{"formula": "polar orthorhombic (Pca21) HfO2 with Co on 9.38% of the cation sites and compensating vacancies on 4.69% of the O sites", "case": "stress-free, one quasi-random Hf29Co3O61 cell", "xc": "r²SCAN+rVV10", "mean net Bader charge of Co [e]": 1.37, "mean net Bader charge of Hf [e]": 2.72, "mean net Bader charge of O [e]": -1.36}
{"formula": "tetragonal (P42/nmc) HfO2 with Co on 6.25% of the cation sites and compensating vacancies on 3.12% of the O sites", "case": "stress-free, one quasi-random Hf30Co2O62 cell", "xc": "r²SCAN+rVV10", "remark": "the tetragonal cell is distorted, and is tetragonal only on average", "mean net Bader charge of Co [e]": 1.38, "mean net Bader charge of Hf [e]": 2.73, "mean net Bader charge of O [e]": -1.37}
{"formula": "polar orthorhombic (Pca21) Hf0.5Zr0.5O2 with Co on 9.38% of the cation sites and compensating vacancies on 4.69% of the O sites", "case": "stress-free, one quasi-random Zr15Hf14Co3O61 cell", "xc": "r²SCAN+rVV10", "mean net Bader charge of Co [e]": 1.37, "mean net Bader charge of Hf [e]": 2.71, "mean net Bader charge of Zr [e]": 2.69, "mean net Bader charge of O [e]": -1.35}
{"formula": "cobalt-doped HfO2, monoclinic P21/c polymorph, 3.12% cation-site substitution, 1.56% of O sites vacant as compensation", "case": "stress-free, one quasi-random Hf31CoO63 cell", "xc": "r²SCAN+rVV10", "mean net Bader charge of Co [e]": 1.36, "mean net Bader charge of Hf [e]": 2.72, "mean net Bader charge of O [e]": -1.36}